{"formula": "adsorbate-free Ir(111)", "case": "surface Ir atom (bonded to 9 Ir, and to C of the adsorbate; 0.1 Å above the adsorbate-free surface's top heavy atom; one of 2 alike) beside reacted GaMe3 (split into CH3Ga (on Ir) and 2 × CH3 (on Ir)), coverage 0.98 × 10¹⁴ cm⁻²", "xc": "PBEsol ΔSCF on r²SCAN+rVV10 geometries", "remark": "its lab check passed, but had no case like this; other products may be lower", "core-level Ir 4f7/2 binding energy (from the Fermi level, calibrated to one measured line) [eV]": 60.50, "core-level Ir 4f7/2 binding-energy shift (relative to the substrate's own line) [eV]": -0.31}